Computed values

Calculations on CuGe2Te3 [Imm2] with DFT (r2SCAN) (remark: without LO-TO splitting) yield a highest Γ-point phonon frequency of 167 1/cm.